Computed values

| Crystal | Symmetry | Method | Remark | Energy per atom referenced to the Ima2 structure [meV atom⁻¹] |
|---|---|---|---|---|
| N2SnZn | P3m1 | LDA | - | -351.0 |
| alpha-cristobalite O2Si | P41212 | Tersoff (force field) | - | -5.32 |
| Ca2In2O5 | I4/mmm | PBEsol | - | 439.9 |
| Ba2In2O5 | Pmm2 | r2SCAN | doubtful: it includes the strain energy of another functional's geometry | 58.50 |